DFT results

Q: What does r²SCAN+U give for Sr2YMnO5 in Cmcm (remark: the magnetic order is undecided)?
A: The magnetization M is 0.44 μ_B/atom.

Q: What does r²SCAN give for BeB4C2N2 in Pnma?
A: The E_f is -0.60 eV per atom.